{"formula": "CrN2Ti", "sg": "No. 166", "xc": "r2SCAN + SOC", "magnetic anisotropy constant [MJ/m³]": -0.41, "magnetic anisotropy energy [meV per magnetic atom]": -0.094, "spin magnetisation [T]": 0.65}
{"formula": "DyNa3Nd2Se6", "sg": "No. 12", "xc": "HSE06", "remark": "4f levels left out", "calculated band gap [eV]": 2.55}